{"formula": "rhombohedral Cs3K2AgSb2", "sg": "R-3m", "xc": "DFT (PBEsol)", "static εr": 14.1}
{"formula": "tetragonal K2CdSiTe4", "sg": "I-42m", "xc": "DFT (PBEsol)", "remark": "doubtful", "static εr": 10.8}
{"formula": "orthorhombic InAl3P3As", "sg": "Pmm2", "case": "(001) plane strained biaxially by +1.5%", "xc": "r2SCAN meta-GGA", "static εr": 10.5}
{"formula": "rhombohedral CsRbHBr", "sg": "R3m", "xc": "r2SCAN meta-GGA", "static εr": 6.5}
{"formula": "MgZn3S2Se2", "sg": "C2", "xc": "DFT (PBEsol)", "static εr": 9.0}
{"formula": "tetragonal CaMgW2O8", "sg": "I-4", "xc": "DFT-LDA", "static εr": 18.3}
{"formula": "tetragonal Mg2AgInSe4", "sg": "I-42m", "xc": "DFT (PBEsol)", "remark": "doubtful", "static εr": 9.3}
{"formula": "monoclinic BaCaPdO4", "sg": "P2/m", "xc": "r2SCAN+D3(BJ)-ATM", "remark": "doubtful", "static εr": 13.2}
{"formula": "orthorhombic Li2GeSe2Te", "sg": "Imm2", "xc": "DFT (PBEsol)", "remark": "doubtful", "static εr": 9.2}
{"formula": "KInCl3", "sg": "R3", "xc": "r2SCAN meta-GGA", "static εr": 9.6}
{"formula": "triclinic AgTeO", "sg": "P1", "case": "(001) plane strained biaxially by -2%", "xc": "r2SCAN meta-GGA", "static εr": 15.6}
{"formula": "Ga2Al3P5", "sg": "R3m", "case": "at 1 GPa", "xc": "DFT (PBEsol)", "static εr": 11.2}